Computed values

## TeS [P1], Br-on-S substitution (site 1 of 3), 8.33% Br doping
r²SCAN+D3(BJ) results
lattice parameter along the a axis: 4.241 Å
b lattice parameter: 4.465 Å
c: 10.30 Å
mean distance between the dopant and its 2 nearest neighbours: 2.973 Å
relative change in volume per atom: 2.832 %